Calculated properties

CoNi7 (P-6m2) was studied in r²SCAN, where its shear modulus μ equals 80 GPa and its E equals 214 GPa.

Within r2SCAN+rVV10, Sn3Zn3P4 (P-1) is found to have a heat of formation of -0.2 eV atom⁻¹.

Within r²SCAN, Rh3La5Se2 (R-3m) is found to have a mass density of 7.12 g/cm^3, a decomposition energy (negative if stable) of 57 meV atom⁻¹ and a total density of states (TDOS) at EF of 0.32 per eV per atom.

Within r²SCAN, FeSe (P4_2/mnm) is found to have a max. atomic moment of 3.30 μ_B, a magnetization of 0.00 T and an energy gain of the FM state over the most stable alternative spin configuration of -156 meV per magnetic atom.

Within HSE06, VTlF3 (P6_3mc) is found to have a calculated band-gap energy of 2.9 eV.

GaNiSbS4 (R-3m) was studied in r2SCAN+rVV10, where its max. atomic moment equals 1.39 μ_B, its magnetization equals 0.00 T and its energy gain of the FM state over the most stable alternative spin configuration equals -2 meV per magnetic atom.

Within HSE06, Ag2BeF6 (P2/c) is found to have a calculated Eg^dir of 3.11 eV.

The (11-20) surface of FeMnO3 (R3) was studied in r²SCAN, where its specific surface energy equals 1.1 J/m2.